| Compound | Case | Theory | Remark | Result |
|---|---|---|---|---|
| amorphous InGaZnO4 (cooled at 270 K/ps) | H that isn't a hydroxyl's at interstitial H (charge 0; with a neutral H atom or a hole on O) | HSE06 on r²SCAN geometries | a learned potential made the glass; such forms are almost never the stable ones; some sites aren't minima in HSE06; most sites ionize in HSE06 | mean ¹H Fermi contact hyperfine coupling across 8 sites 872 MHz; lowest ¹H A<sub>iso</sub> among 8 sites 637 MHz; ¹H Fermi contact hyperfine coupling (highest of 8 sites) 1072 MHz; standard deviation (1σ) of the ¹H isotropic hyperfine coupling constant over 8 sites 151 MHz |
| methyl-terminated amorphous SiO<sub>2</sub> with residual OH (2.8 Si-CH<sub>3</sub> and 1.4 OH per nm²), a model of SiOCH | reaction O-H* + Ru(acac)3 → O-Ru(acac)2* + Hacac (Ru(acac)3 = tris(acetylacetonato)ruthenium) at a full inhibitor layer of acetic acid (bound by AcOH + OH* → C2H3O2* + H2O; 0.7 per nm²), cell footprint 1.45 nm² | r²SCAN+rVV10 | not checked against measurements; one patch of a glass that a learned potential made; the slab may have a lower form | E<sub>TS</sub> relative to the separated reactants 1.32 eV; adsorbed-product state energy with respect to the isolated reactants 0.17 eV; reaction energy to the fully separated products, referenced to the separated reactants 1.52 eV |